Calculated properties

## ReSTe in F-43m, +3% shear strain between [001] and [110]
GGA-PBE results
strain energy: 3.029 meV per atom
shearing stress (τ): 1.460 GPa

## CdPSe3, 2D slab
PET-MAD-S 1.6+D3(BJ) (machine-learned potential) results
remark: without LO-TO splitting
ω_max(Γ): 455 cm-1

## GaInPSb in Pmm2, +2% biaxial strain in (001), no Poisson relaxation
GGA-PBE results
strain energy: 7.348 meV per atom
average in-plane stress (tensile positive): 2.066 GPa

## W4Ag3 in Fmm2, uniaxially strained by -3% along [001]
EAM (force field) results
strain energy: 11.71 meV per atom
stress along the uniaxial loading direction (positive for tension): -7.439 GPa